DFT results

Cl substituting for S (2-fold site) in RbFeS2 [C2/m] (1 in 20) was studied in HSE06, where its net spin moment of the cell equals 1 μB and its largest spin moment on one atom equals 3.512 μB.